{"compound": "ZrSiC2", "space_group": "R3m", "system": "neutral Si vacancy, 28-atom cell", "method": "PBE", "remark": "doubtful: the moment doesn't fit the electron count, so bands are partly filled on this k-mesh", "total spin magnetic moment of the cell [Bohr magnetons]": 2.389, "maximum site-projected spin moment [Bohr magnetons]": 0.146}
{"compound": "NaSb", "space_group": "#14", "system": "(001) slab, 5.5 Å slab", "method": "LDA", "CBM depth below vacuum [eV]": 2.72}
{"compound": "AlAs₃Ga₂", "space_group": "#44", "system": "(100) slab, 8.0 Å slab", "method": "r²SCAN+D3(BJ)-ATM", "IP [eV]": 5.36}
{"compound": "rock-salt NaCl", "space_group": "Fm-3m", "system": "(001) surface, 14.0 Å film", "method": "PBEsol", "surface formation energy [J/m²]": 0.17, "experiment": "surface energy 0.3 J/m² ((001) face, extrapolated to 0 K, cleavage or contact angle)"}
{"compound": "IrRu", "space_group": "#123", "method": "PBEsol", "lattice parameter a [Å]": 2.680, "unit-cell edge length c [Å]": 3.802, "crystal density [g/cm3]": 17.83, "⟨d_NN⟩ [Å]": 2.680, "smallest interatomic separation [Å]": 2.680}
{"compound": "Cd6Se5Te", "space_group": "P1", "system": "neutral Cd vacancy (site 6 of 6), 24-atom cell", "method": "r²SCAN", "remark": "doubtful: the moment doesn't fit the electron count, so bands are partly filled on this k-mesh", "calculated largest energy gap near the Fermi level [eV]": 0.992, "calculated energy separation between the highest filled and lowest empty states [eV]": 0.000}
{"compound": "Au₅Mn₂", "space_group": "#12", "system": "(100) slab, 4.5 Å slab", "method": "PBEsol", "density of electronic states g(E) within roughly 0.2 eV on either side of the Fermi level [states/eV per atom]": 0.459, "spin polarization ratio near the Fermi energy [%]": -27.27, "maximum site-projected spin moment [Bohr magnetons]": 3.999}
{"compound": "AuSbTe₂", "space_group": "#160", "method": "MACE-MPA-0 (machine-learned potential)", "volume per atom [A^3/atom]": 29.0}
{"compound": "AsIn₂P", "space_group": "#115", "method": "r²SCAN", "incompressibility [GPa]": 63}
{"compound": "HfNb₂O₉Sr₃", "space_group": "#65", "method": "PBEsol", "density of electronic states g(E) within roughly 0.4 eV on either side of the Fermi level [states/eV per atom]": 0.186}
{"compound": "Ga2AsSb", "space_group": "P3m1", "system": "(11-20) surface, 8.4 Å film", "method": "vdW-DF2", "IP [eV]": 5.01}
{"compound": "L12 Ni₃Pt", "method": "MEAM (force field)", "shear modulus (VRH average) [GPa]": 88.28, "E_VRH [GPa]": 231.8, "mixing enthalpy (reference states: Pt and Ni, both in space group Fm-3m) [meV per atom]": -112.9}